DFT results

formula	space group	system	theory	near-Fermi-level density of states (DOS, window half-width ≈ 0.4 eV) [states/eV per atom]
NbRh3	Pm-3m	Ta substituting for Rh, 8.33% Ta	DFT (PBEsol)	0.659
cubic InSr₃O	#221	-	DFT (r2SCAN)	0.627